crystal	system	method	remark	Hf Bader charge (ground state) [e]	Q$_{Bader}$ of Hf (final state, incl. core-hole charge) [e]
aminated monoclinic HfO2(001), with 3.8 bridging NH2 and 3.8 bridging OH per nm²	surface Hf atom (bonded to 5 O and N, and to O of the adsorbate; 1.2 Å below the adsorbate-free surface's top heavy atom) beside reacted acetic acid (split into C2H3O2 (on Hf) and H (on N)), coverage 0.95 per nm²	r2SCAN on r2SCAN+rVV10 geometries	the surface is metastable, as it has a lower form; other products may be lower	2.63	2.77